Task: estimate the r²SCAN with HSE06 band edges result for an O-on-F antisite defect (O$_{\mathrm{F}}$) in orthorhombic ZnWO$_{3}$F$_{2}$ [Cmcm].
Answer: emission width at 300 K (electron capture at charge 0) 0.77 eV

Task: estimate the r²SCAN with HSE06 band edges result for a Zr-on-K antisite defect (Zr$_{\mathrm{K}}$) in monoclinic K$_{2}$ZrGe$_{2}$O$_{7}$ [C2/c].
Answer: emission width at 300 K (hole capture at charge -3) 0.67 eV

Task: estimate the r²SCAN with HSE06 band edges result for Ti on Ta's site in Ca4Ta2O9 [P21/c] (site 4e at 0.33 0.51 0.16).
Answer: emission width at 300 K (electron capture at charge 0) 0.76 eV

Q: What does HSE give for Ti substituting for Li (Ti$_{\mathrm{Li}}$) in ferroelectric lithium metatantalate?
A: The emission width at 300 K (hole capture at charge +2) is 0.74 eV.

Task: estimate the r²SCAN with HSE06 band edges result for Mo on V's site in Mg2VN3 [Cmc21] (remark: further charges may be stable).
Answer: emission width at 300 K (hole capture at charge 0) 0.48 eV

Q: What does r²SCAN with HSE06 band edges give for Si substituting for As (Si$_{\mathrm{As}}$) in xenotime-type holmium(III) arsenate (remark: further charges may be stable)?
A: The emission width at 300 K (electron capture at charge 0) is 0.73 eV.

Task: estimate the r²SCAN+rVV10 with HSE06 band edges result for a Te-on-Al antisite defect (Te$_{\mathrm{Al}}$) in monoclinic InAlTe$_{3}$ [Cc] (remark: further charges may be stable).
Answer: emission width at 300 K (electron capture at charge 0) 0.28 eV

Task: estimate the r²SCAN with HSE06 band edges result for a F vacancy defect (Vac$_{\mathrm{F}}$) in tetragonal SrMgSbF [P4/nmm].
Answer: emission width at 300 K (hole capture at charge 0) 0.41 eV

Q: What does r²SCAN with HSE06 band edges give for an O vacancy defect (Vac$_{\mathrm{O}}$) in Ruddlesden-Popper dibarium stannate [I4/mmm] (site 4e at 0 0 0.16) (remark: further charges may be stable)?
A: The emission width at 300 K (hole capture at charge +1) is 0.58 eV.

Task: estimate the r²SCAN with HSE06 band edges result for F substituting for O (F$_{\mathrm{O}}$) in cubic Mg$_{6}$ZrO$_{8}$ [Fm$\bar{3}$m] (site 24e at 0.24 0 0) (remark: further charges may be stable; The perfect crystal gains by a distortion that a defect or a carrier set off in another calculation, so it is probably unstable at 0 K, and these numbers are for the undistorted form).
Answer: emission width at 300 K (hole capture at charge 0) 0.78 eV

Q: What does r²SCAN with HSE06 band edges give for N substituting for O (N$_{\mathrm{O}}$) in orthorhombic arsenic anhydride (site 4a at 0.21 0.22 0.25)?
A: The emission width at 300 K (hole capture at charge -1) is 0.68 eV.

Task: estimate the r²SCAN+rVV10 with HSE06 band edges result for an O vacancy defect (Vac$_{\mathrm{O}}$) in tetragonal Ba$_{2}$OTe [P4/nmm] (remark: further charges may be stable).
Answer: emission width at 300 K (hole capture at charge +1) 0.35 eV

Task: estimate the r²SCAN with HSE06 band edges result for C substituting for O (C$_{\mathrm{O}}$) in bromellite (beryllium monoxide).
Answer: emission width at 300 K (hole capture at charge -2) 0.95 eV

Task: estimate the r²SCAN with HSE06 band edges result for O on F's site in CaF2 [Pnma] (site 4c at 0.48 0.25 0.84).
Answer: emission width at 300 K (electron capture at charge 0) 0.84 eV

Task: estimate the r²SCAN+rVV10 with HSE06 band edges result for Li substituting for Sr (Li$_{\mathrm{Sr}}$) in tetragonal ordered Sr$_{0.5}$Ca$_{0.5}$Se [P4/nmm] (remark: further charges may be stable).
Answer: emission width at 300 K (electron capture at charge 0) 0.34 eV

Q: What does r²SCAN with HSE06 band edges give for N on O's site in Ca2Ta2O7 [C2/m] (site 2c at 0 0 0.5) (remark: further charges may be stable)?
A: The emission width at 300 K (electron capture at charge 0) is 0.65 eV.

Q: What does r²SCAN+rVV10 with HSE06 band edges give for F on Se's site in Mo2Se3S [P3m1] (site 1a at 0 0 0.62)?
A: The emission width at 300 K (hole capture at charge 0) is 0.33 eV.

Q: What does r²SCAN with HSE06 band edges give for a N vacancy defect (Vac$_{\mathrm{N}}$) in luzonite-type In$_{0.25}$Ga$_{0.75}$N?
A: The emission width at 300 K (electron capture at charge +2) is 0.47 eV.

Task: estimate the r²SCAN with HSE06 band edges result for F substituting for O (F$_{\mathrm{O}}$) in rhombohedral Na$_{2}$Ta$_{4}$O$_{11}$ [R$\bar{3}$c] (site 36f at 0.03 0.28 0.53) (remark: further charges may be stable).
Answer: emission width at 300 K (hole capture at charge 0) 0.58 eV

Task: estimate the r²SCAN with HSE06 band edges result for N substituting for O (N$_{\mathrm{O}}$) in tetragonal strontium tin oxide (site 4a at 0 0 0.25).
Answer: emission width at 300 K (hole capture at charge -1) 0.61 eV

Task: estimate the HSE result for a W-on-Se antisite defect (W$_{\mathrm{Se}}$) in 2H-tungsten(IV) selenide.
Answer: emission width at 300 K (electron capture at charge +1) 0.16 eV

Task: estimate the r²SCAN with HSE06 band edges result for a native Zn interstitial (Zn$_{\mathrm{i}}$) in monoclinic Y$_{2}$ZnO$_{4}$ [C2/m] (remark: further charges may be stable).
Answer: emission width at 300 K (hole capture at charge 0) 0.66 eV

Q: What does r²SCAN with HSE06 band edges give for O substituting for P (O$_{\mathrm{P}}$) in orthorhombic IrPTe [Pbca]?
A: The emission width at 300 K (hole capture at charge 0) is 0.23 eV.

Q: What does r²SCAN with HSE06 band edges give for N on O's site in InSbO4 [P21/c] (site 4e at 0.36 0.71 0.67) (remark: further charges may be stable)?
A: The emission width at 300 K (hole capture at charge -1) is 0.60 eV.

Task: estimate the r²SCAN with HSE06 band edges result for a F vacancy defect (Va$_{\mathrm{F}}$) in hexagonal strontium vanadate fluoride [P6$_{3}$/m] (remark: further charges may be stable).
Answer: emission width at 300 K (hole capture at charge 0) 0.51 eV

Q: What does HSE give for interstitial Mg (Mg$_{\mathrm{i}}$) in orthorhombic hafnium(IV) oxide [Pca2$_{1}$] (remark: further charges may be stable)?
A: The emission width at 300 K (hole capture at charge +1) is 0.74 eV.

Q: What does r²SCAN with HSE06 band edges give for a native O interstitial (O$_{\mathrm{i}}$) in orthorhombic Bi$_{2}$Al$_{4}$O$_{9}$ [Pbam] (remark: further charges may be stable)?
A: The emission width at 300 K (electron capture at charge -1) is 0.71 eV.

Task: estimate the r²SCAN with HSE06 band edges result for N on O's site in Lu(SeO3)F [P21/m] (site 2e at 0.08 0.25 0.47).
Answer: emission width at 300 K (electron capture at charge 0) 0.60 eV

Task: estimate the DD-RSH-CAM result for C substituting for Ga (C$_{\mathrm{Ga}}$) in zinc-blende gallium monoarsenide [F$\bar{4}$3m].
Answer: emission width at 300 K (hole capture at charge 0) 0.25 eV

Task: estimate the r²SCAN with HSE06 band edges result for a native Cl interstitial (Cl$_{\mathrm{i}}$) in monoclinic Sr$_{2}$(CN$_{2}$)Cl$_{2}$ [C2/m] (remark: further charges may be stable).
Answer: emission width at 300 K (electron capture at charge 0) 0.58 eV

Task: estimate the r²SCAN+rVV10 with HSE06 band edges result for an O vacancy defect (Vac$_{\mathrm{O}}$) in cubic K$_{3}$OI [Pm$\bar{3}$m] (remark: further charges may be stable).
Answer: emission width at 300 K (electron capture at charge +2) 0.40 eV

Q: What does r²SCAN with HSE06 band edges give for Mg substituting for La (Mg$_{\mathrm{La}}$) in orthorhombic La$_{3}$GaO$_{6}$ [Cmc2$_{1}$] (site 8b at 0.19 0.39 0.04) (remark: further charges may be stable)?
A: The emission width at 300 K (electron capture at charge 0) is 0.78 eV.